Calculated properties

At the LDA+SOC level, a neutral Au vacancy in AgAuSn (F-43m) (24-atom cell, from the pure elements) (remark: doubtful: it includes the strain energy of another functional's geometry) shows a formation energy of 1.4 eV.

According to r2SCAN+D3(BJ), a neutral O vacancy (site 1 of 3) in BaSnNb2O8 (P-1) (36-atom cell, from the pure elements) (remark: doubtful: it includes the strain energy of another functional's geometry) has a formation energy of 4.6 eV.